First-principles data

Calculations on a (100) slab of cubic Pd₈Er₃Sb₄ (Fm3̄m, no. 225) with r2SCAN yield a surface energy of 1.08 J/m2.
With r2SCAN, we obtain for a (112̄0) slab of hexagonal Ag₄Mg₆Ba (P6̄m2, no. 187) a surface energy of 0.74 J/m2.